r2SCAN+rVV10 predicts that an N atom (in N2, which has no bond to the surface; bonded to N; accepting an H bond from O; one of 2 alike) of reacted N2O (split into N2 (with no bond to the surface) and O (on Ti)) on TiN(111), with a full layer of O in the places of the next N, and H on one O in three (coverage 1.08 per nm²) (remark: an idealized termination; other products may be lower) has a N–N bond length of 1.09 Å, a H···acceptor distance of the hydrogen bond accepted from O of 2.05 Å and a height above the topmost non-hydrogen atom of the adsorbate-free surface of 2.7 Å.
HSE06 at r2SCAN's lattice gives Al on Ga's site next to interstitial N in wurtzite GaN [P63mc] (charge -1, C1 symmetry) a N-N bond distance at the defect site of 1.470 Å and an average distance between the defect Al atom and 4 neighboring N atoms of 1.906 Å.
r2SCAN+rVV10 predicts that an N atom (in C6H4N3; bonded to N and C, and to Zr of the surface) of reacted benzotriazole (split into C6H4N3 (on Zr) and H (on O)) on hydroxylated m-ZrO2(-111) at a bridging OH coverage of 4.5 nm⁻² (at a coverage of 0.75/nm²) (remark: other products may be lower) has a N–N bond length of 1.34 Å, a nitrogen–carbon bond length of 1.35 Å, a N(adsorbate)-Zr(surface) bond distance of 2.38 Å and a height above the topmost non-hydrogen atom of the adsorbate-free surface of 0.7 Å.
PBEsol at r2SCAN's lattice predicts that a N dopant on an O site complexed with a N dopant on an O site in β-gallium sesquioxide [C2/m, No. 12] (charge 0, at a 3-fold site of O, C2h symmetry) has a N-N bond distance at the defect site of 1.520 Å.
r2SCAN+rVV10 predicts that an N atom (bonded to N) of gaseous nitrous oxide (N2O) (free molecule) has a N–N bond length of 1.13 Å.
PBEsol at r2SCAN's lattice predicts that interstitial N in β-Si3N4 [P63/m] (charge +2, Cs symmetry) has a N-N bond distance at the defect site of 1.185 Å.
r2SCAN+rVV10 gives an N atom (bonded to N and C, and to 2 Ru of the surface) of intact adsorbed benzotriazole on Ru(0001) (clean surface) (at a coverage of 0.99/nm²) a N–N bond length of 1.37 Å, a nitrogen–carbon bond length of 1.38 Å, a shortest N–Ru bond length to the surface of 2.26 Å, a maximum N–Ru bond distance to the substrate of 2.55 Å and a height above the topmost non-hydrogen atom of the adsorbate-free surface of 1.9 Å.
r2SCAN+rVV10 gives an N atom (bonded to N, and to Si and 2 Ti of the surface; one of 2 alike) of intact adsorbed N2 on clean (001)-oriented C54 TiSi2 surface (at a coverage of 0.64/nm²) (remark: the thin slab distorts; the surface is metastable, as it has a lower form; a bond of the surface opens) a N–N bond length of 1.41 Å, a N(adsorbate)-Si(surface) bond distance of 1.76 Å, a shortest N–Ti bond length to the surface of 2.05 Å, a maximum N–Ti bond distance to the substrate of 2.27 Å and a height above the topmost non-hydrogen atom of the adsorbate-free surface of 0.4 Å.
RPBE at r2SCAN's lattice predicts that interstitial N complexed with interstitial N in monoclinic hafnium(IV) oxide [P21/c, No. 14] (C1 geometry, q = 0) has a N-N bond distance at the defect site of 1.143 Å.
r2SCAN+rVV10 predicts that an N atom (bonded to N) of intact adsorbed N2O on amorphous Al2O3 with a surface fluorine density of 7.2 nm⁻² (at a coverage of 0.90/nm²) (remark: one small patch, and a learned potential made the glass; the surface is metastable, as it has a lower form) has a N–N bond length of 1.11 Å and a height above the topmost non-hydrogen atom of the adsorbate-free surface of 1.5 Å.
r2SCAN+rVV10 gives an N atom (bonded to N, and to Ni of the surface) of intact adsorbed N2 on bare NiSi(010), in the setting Pnma, whose b is the shortest axis (coverage 0.89 per nm²) (remark: the thin slab distorts; the surface is metastable, as it has a lower form) a N–N bond length of 1.10 Å, a N(adsorbate)-Ni(surface) bond distance of 1.87 Å and a height above the topmost non-hydrogen atom of the adsorbate-free surface of 2.0 Å.
r2SCAN+rVV10 gives an N atom (in N2O; bonded to N and O) of reacted N2O (turned into CH3N2O (with CH3 from the slab, on Si)) on α-cristobalite SiO2(101) with 2.4 OSiMe3 and 2.4 OH per nm² (coverage 0.61 per nm²) (remark: one of several forms of this termination; other products may be lower) a N–N bond length of 1.23 Å, a nitrogen–oxygen bond length of 1.39 Å and a height above the topmost non-hydrogen atom of the adsorbate-free surface of 0.2 Å.
RPBE at r2SCAN's lattice gives a N-on-O antisite defect complexed with a N-on-O antisite defect in sinoite (disilicon dinitride oxide) (+2 charge state, slightly distorted from Cs to C1 symmetry) a N-N bond distance at the defect site of 1.281 Å.
r2SCAN predicts that a N self-interstitial in 2H-aluminium nitride (Cs-symmetric defect, net charge +1) has a N-N bond distance at the defect site of 1.274 Å and a net μ_spin of 2 μ_B.
HSE06 at r2SCAN's lattice predicts that a N dopant on an O site complexed with a N dopant on an O site in indium gallium zinc oxide [P2/m, No. 10] (Ga and Zn arranged in rows, defect of C1 symmetry in the +2 charge state) (remark: the ground state's spin is unsure) has a N-N bond distance at the defect site of 1.281 Å.
r2SCAN+rVV10 gives an N atom (in N2; bonded to N, and to Ir of the surface) of reacted N2O (split into N2 (on Ir) and O (on Ir)) on (2×2)-O_fcc/Ir(111) at θ_O = 0.25 (at a coverage of 0.98/nm²) (remark: other products may be lower) a N–N bond length of 1.11 Å, a N(adsorbate)-Ir(surface) bond distance of 1.94 Å and a height above the topmost non-hydrogen atom of the adsorbate-free surface of 0.8 Å.